When Ge substituting for Te (6-fold site) in Bi2Te3-type In2Te3 in R-3m (1 in 21) is calculated with r2SCAN+SOC, the electronic DOS in a window of about ±0.4 eV centered on the Fermi energy is 0.384 states/eV per atom.
When a substitutional arsenic impurity at the silicon site (site 1 of 3) in orthorhombic Ti5NbSi6 in Immm, orthorhombic (1 of 12 replaced) is calculated with HSE, the electronic DOS in a window of about ±0.4 eV centered on the Fermi energy is 0.398 states/eV per atom.
When the rhombohedral GaPd2Ba (10-10) surface in R-3m, rhombohedral (thickness t = 7.6 Å) is calculated with HSE, the WF is 3.03 eV.
We ran optPBE-vdW on neutral interstitial rubidium in monoclinic Zn2CaRb2S4 in C2/m, monoclinic (36 atoms per supercell, pure elements as reference) (remark: doubtful: it includes the strain energy of another functional's geometry) and found that its ΔEf is 2.39 eV.
When a substitutional sulfur impurity at the oxygen site (4-fold site) in orthorhombic CaGeO3 perovskite (1 of 24 replaced) is calculated with r2SCAN+D3(BJ)-ATM, the ΔE_sub is 4.78 eV.
When PdNb2S6 in C2/m is calculated with TM, the electronic DOS in a window of about ±0.4 eV centered on the Fermi energy is 0.158 states/eV per atom.
We ran GGA-PBEsol on the orthorhombic PdTa5 (100) surface in Cmmm, orthorhombic (thickness t = 6.9 Å) and found that its calculated band gap is 0.00 eV.
When a substitutional sodium impurity at the zirconium site (13-fold site) in hexagonal Sn2CoZr6 in P-62m, hexagonal (1 of 18 replaced) is calculated with GGA-PBEsol, the ΔE_sub is 1.95 eV.